Computed values

At the HISS level, V_O + H near the interface of a-HfO₂ on a-In₂O₃ (2.0 Å into the amorphous HfO2 from interface 1) (remark: one site in one model; one charge is only metastable; the passivant doesn't stay bonded at the defect; the same calculation in HSE06 missed its lab check) shows a thermodynamic charge-state transition energy (+3/+1) measured from the valence band top of amorphous In₂O₃ of 3.60 eV.